Compound	Case	Method	Remark	Result
amorphous WO3 with 4.1 OH/nm² (model of the native oxide on W)	reaction O-H* + MoCl5 → O-MoCl4* + HCl, simulation cell cross-section 1.46 nm²	optB88-vdW//r2SCAN+rVV10	not checked against measurements; one patch of a glass that a learned potential made	adsorbed-product state energy with respect to the isolated reactants -0.39 eV; reaction energy from the separated reactants to the separated products 0.02 eV; reaction energy from the separated reactants to the separated products, with the surface annealed -0.06 eV; desorption energy of the gaseous by-product 0.40 eV
Br atom transfer from adsorbed SiBr2N(CH3)2 to the Si-terminated NbSi2(10-12) surface, leaving SiBrN(CH3)2*	-	RPBE//rev-vdW-DF2	not checked against measurements	ΔE_rxn (species adsorbed separately) -0.36 eV
reaction Cu(cod)* → Cu* + cod* on Cu(111)	cod: 1,5-cyclooctadiene	rev-vdW-DF2	this method puts whole depositions too far uphill	ΔE_rxn (species adsorbed separately) 0.86 eV
H atom transfer from adsorbed CH3NH2 to the Si-terminated CoSi2(111) surface, leaving CH3NH*	-	optB88-vdW//rev-vdW-DF2	not checked against measurements	ΔE_rxn (species adsorbed separately) -0.22 eV
clean (110) surface of Mo	reaction WCl5 → WCl4* + Cl* (dissociative adsorption), periodic surface cell, 1.12 nm²	RPBE//r2SCAN+rVV10	not checked against measurements	energy change on going from the separated reactants to the product -3.90 eV; reaction energy at the most stable site found, from separated reactants to product -4.56 eV
the reaction SiH3SiH* → SiH3* + SiH* on Si-terminated Mo3Si(110)	-	RPBE//rev-vdW-DF2	not checked against measurements; an adsorbate has partly split	ΔE_rxn (species adsorbed separately) -0.05 eV
a-Si3N4 surface bearing 4.3 NH2 groups and 4.3 NH groups per nm²	reaction N-H* + Hf(NMe2)4 → N-Hf(NMe2)3* + HNMe2 (Hf(NMe2)4 = tetrakis(dimethylamido)hafnium) at a full inhibitor layer of butanoic acid (bound by nPrCOOH + NH2* → C4H7O2* + NH3; 4.3 per nm²), less one molecule per cell,, simulation cell cross-section 1.16 nm²	HSE06-D3(BJ)//r2SCAN+rVV10	not checked against measurements; its edge-sharing tetrahedra may be unusually reactive; one patch of a glass that a learned potential made; the separated products may be too high; the slab has a lower form	reaction energy from the separated reactants to the separated products 1.14 eV
reaction Ru(Me-amd)(CO)* → Ru(CO)* + Me-amd* on Ru(10-15)	Me-amd: N,N'-dimethylacetamidinate	r2SCAN+rVV10//rev-vdW-DF2	this method puts whole depositions too far uphill	ΔE_rxn (species adsorbed separately) -0.31 eV